Computed values

C4H12Br4CuN2 [No. 15], at a pressure of 9 GPa by r²SCAN+D4 -> V/N 9 A^3/atom
NaDySSe [No. 160] by PBEsol+SOC -> net spin moment 1.2 μ_B/atom